First-principles data

Calculations on monoclinic Nb2Y2C3 (C2/m, #12) with DFT-r2SCAN yield a London magnetic penetration depth of the defect-free crystal (r2SCAN plus any SOC correction) of 73 nm, an intrinsic coherence length ξ0 (r²SCAN, SOC-corrected where applicable) of 1036 nm, an electron–phonon coupling constant times mean square phonon energy (r2SCAN, including any spin–orbit correction) of 708 meV², a r2SCAN logarithmically averaged phonon energy ħω_log, with the spin-orbit coupling correction if any of 32.6 meV and a depairing critical current density in the clean limit of 1.8 MA/cm².
Calculations on orthorhombic YCa2O3 (Immm, #71) with DFT-r2SCAN yield a London magnetic penetration depth of the defect-free crystal (r2SCAN plus any SOC correction) of 49 nm, an intrinsic coherence length ξ0 (r²SCAN, SOC-corrected where applicable) of 1668 nm, an electron–phonon coupling constant times mean square phonon energy (r2SCAN, including any spin–orbit correction) of 502 meV², a r2SCAN logarithmically averaged phonon energy ħω_log, with the spin-orbit coupling correction if any of 33.2 meV and a depairing critical current density in the clean limit of 2.49 MA/cm².
Calculations on orthorhombic Cd4BaGe2 (Cmmm, #65) with DFT-r2SCAN yield a London magnetic penetration depth of the defect-free crystal (r2SCAN plus any SOC correction) of 50 nm, an intrinsic coherence length ξ0 (r²SCAN, SOC-corrected where applicable) of 4056 nm, an electron–phonon coupling constant times mean square phonon energy (r2SCAN, including any spin–orbit correction) of 60 meV² and a r2SCAN logarithmically averaged phonon energy ħω_log, with the spin-orbit coupling correction if any of 9.8 meV.
With DFT-r2SCAN, we obtain for orthorhombic Al5Zn5Sr2 (Pmmm, #47) a London magnetic penetration depth of the defect-free crystal (r2SCAN plus any SOC correction) of 42 nm, an intrinsic coherence length ξ0 (r²SCAN, SOC-corrected where applicable) of 1978 nm, an electron–phonon coupling constant times mean square phonon energy (r2SCAN, including any spin–orbit correction) of 190 meV² and a r2SCAN logarithmically averaged phonon energy ħω_log, with the spin-orbit coupling correction if any of 16.9 meV.
With DFT-r2SCAN, we obtain for B2 GaRu (Pm-3m, #221) a London magnetic penetration depth of the defect-free crystal (r2SCAN plus any SOC correction) of 32 nm, an intrinsic coherence length ξ0 (r²SCAN, SOC-corrected where applicable) of 471 nm, an electron–phonon coupling constant times mean square phonon energy (r2SCAN, including any spin–orbit correction) of 132 meV² and an ω_log of 14.9 meV.
With DFT-r2SCAN, we obtain for A15 Mo3Si (Pm-3n) a London magnetic penetration depth of the defect-free crystal (r2SCAN plus any SOC correction) of 40 nm, an intrinsic coherence length ξ0 (r²SCAN, SOC-corrected where applicable) of 821 nm, an electron–phonon coupling constant times mean square phonon energy (r2SCAN, including any spin–orbit correction) of 307 meV² and a r2SCAN logarithmically averaged phonon energy ħω_log, with the spin-orbit coupling correction if any of 25.1 meV.
With DFT-r2SCAN, we obtain for orthorhombic In3Cd2Li3 (Immm, #71) a London magnetic penetration depth of the defect-free crystal (r2SCAN plus any SOC correction) of 33 nm, an intrinsic coherence length ξ0 (r²SCAN, SOC-corrected where applicable) of 1524 nm, an electron–phonon coupling constant times mean square phonon energy (r2SCAN, including any spin–orbit correction) of 130 meV² and a r2SCAN logarithmically averaged phonon energy ħω_log, with the spin-orbit coupling correction if any of 10.8 meV.
Calculations on Ca4Rh3 (C2/c) with DFT-r2SCAN yield a London magnetic penetration depth of the defect-free crystal (r2SCAN plus any SOC correction) of 102 nm, an intrinsic coherence length ξ0 (r²SCAN, SOC-corrected where applicable) of 2144 nm, a λ × mean-squared phonon energy of 65.9 meV² and a r2SCAN logarithmically averaged phonon energy ħω_log, with the spin-orbit coupling correction if any of 11.3 meV.